| crystal | symmetry | case | theory | remark | result | expt. |
|---|---|---|---|---|---|---|
| Ba2F5 | Ibam | - | PBEsol | - | Debye temperature Θ_D from the average sound velocity 288.2 K | - |
| ordered Hg0.25Cd0.75Te | I-42m | - | PET-OMAD-S (machine-learned potential) | without LO-TO splitting | ω_max(Γ) 153 cm-1 | - |
| ordered In0.5Al0.5N | Pmc21 | (010) in-plane biaxial strain of -2.4%, no out-of-plane cell relaxation | PBEsol | - | theoretical smallest direct gap 1.540 eV | In0.5Al0.5N (alloy, wurtzite, P63mc): optical gap = 2.56 eV (film, sputtered on sapphire, degenerate n-type 10^20-10^21 cm-3, Burstein-Moss shifted) |
| TiPt2S2Se4 | P3m1 | -1% (0001) biaxial strain | optB88-vdW | - | density of states N(E) averaged over approximately E_F ± 0.2 eV 0.229 states/eV per atom | - |
| ordered PbGe0.5Sn0.5 | R-3m | - | PBEsol | - | volume per atom 34.8 A^3/atom | - |
| zinc-blende Si0.5Ge0.5 | F-43m | +1.2% (111) biaxial strain | HSE06 | - | volume per atom 21.8 A^3/atom | - |
| L12 Pt3Pb | Pm-3m | - | HSE06 | - | formation energy from the elements -0.26 eV atom⁻¹ | - |
| Ge4SiC3 | P3m1 | - | LDA | - | density of states N(E) averaged over approximately E_F ± 0.2 eV 0.174 states/eV per atom | - |
| ordered ZnGa0.5Al1.5O4 | R-3m | -1.2% (0001) biaxial strain | PBEsol | - | volume per atom 9.5 A^3/atom | - |
| TiV5 | P-3m1 | - | BEEF-vdW | - | density of states N(E) averaged over approximately E_F ± 0.2 eV 1.840 states/eV per atom | - |
| NbAu2 | P6/mmm | at 8 GPa | r2SCAN | - | density of states N(E) averaged over approximately E_F ± 0.2 eV 0.277 states/eV per atom; mean Fermi speed 6.870 10⁵ m/s | - |
| ordered Mg0.25Hg0.75Se0.25Te0.75 | R3m | -1.6% (0001) biaxial strain | HSE06 | - | volume per atom 32.8 A^3/atom | - |